First-principles data

compound & symmetry & functional & result \\
\hline
Na3HfF7 & Cm, monoclinic & r2SCAN meta-GGA & electric field gradient Vzz at Hf 7.09 ×10²¹ V/m²; electric field gradient asymmetry η at the hafnium nucleus 0.11; Hf NQCC (absolute value) 578 MHz; Hf NQR frequency ν_NQR (highest line) 124 MHz \\
TiNb2AlB8 & P6/mmm, hexagonal & r2SCAN meta-GGA & electric field gradient Vzz at Ti 2.41 ×10²¹ V/m²; electric field gradient asymmetry η at the titanium nucleus 0.00; Ti NQCC (absolute value) 14.4 MHz; Ti NQR frequency ν_NQR (highest line) 3.08 MHz; electric field gradient Vzz at Nb 3.65 ×10²¹ V/m²; electric field gradient asymmetry η at the niobium nucleus 0.00 \\
Ba2SrZn6 & P6/mmm, hexagonal & r2SCAN meta-GGA & electric field gradient Vzz at Ba -7.73 ×10²¹ V/m²; electric field gradient asymmetry η at the barium nucleus 0.00; Ba NQCC (absolute value) 44.1 MHz; Ba NQR frequency ν_NQR (highest line) 22.1 MHz; electric field gradient Vzz at Sr -2.34 ×10²¹ V/m²; electric field gradient asymmetry η at the strontium nucleus 0.00 \\
ordered Cs0.5Na0.5GaH4 & R-3, rhombohedral & r2SCAN meta-GGA & electric field gradient Vzz at Cs 2.70 ×10²¹ V/m²; electric field gradient asymmetry η at the cesium nucleus 0.00; Cs NQCC (absolute value) 0.224 MHz; Cs NQR frequency ν_NQR (highest line) 0.048 MHz; electric field gradient Vzz at Na 0.00 ×10²¹ V/m²; electric field gradient Vzz at Ga 0.90 ×10²¹ V/m² \\
Li6CeU2N6 & P-3 & r2SCAN meta-GGA & electric field gradient Vzz at Li 0.26 ×10²¹ V/m²; electric field gradient asymmetry η at the lithium nucleus 0.51; Li NQCC (absolute value) 0.256 MHz; Li NQR frequency ν_NQR (highest line) 0.133 MHz; electric field gradient Vzz at N -0.88 ×10²¹ V/m²; electric field gradient asymmetry η at the nitrogen nucleus 0.84 \\
Dy2Zn(SO4)2(TeO3)2 & P-1, triclinic & r2SCAN meta-GGA & electric field gradient Vzz at Zn -4.86 ×10²¹ V/m²; electric field gradient asymmetry η at the zinc nucleus 0.73; Zn NQCC (absolute value) 14.3 MHz; Zn NQR frequency ν_NQR (highest line) 3.97 MHz; electric field gradient Vzz at Te -49.3 ×10²¹ V/m²; electric field gradient asymmetry η at the tellurium nucleus 0.15 \\
BaZn2Ga2 & P4/nmm, tetragonal & r2SCAN meta-GGA & electric field gradient Vzz at Ba 3.41 ×10²¹ V/m²; electric field gradient asymmetry η at the barium nucleus 0.00; Ba NQCC (absolute value) 19.4 MHz; Ba NQR frequency ν_NQR (highest line) 9.72 MHz \\
C8H8N2Br2 & C2/m, monoclinic & r2SCAN+rVV10 & electric field gradient Vzz at N -8.07 ×10²¹ V/m²; electric field gradient asymmetry η at the nitrogen nucleus 0.08; N NQCC (absolute value) 3.99 MHz; N NQR frequency ν_NQR (highest line) 3.07 MHz; electric field gradient Vzz at Br 78.7 ×10²¹ V/m²; electric field gradient asymmetry η at the bromine nucleus 0.04 \\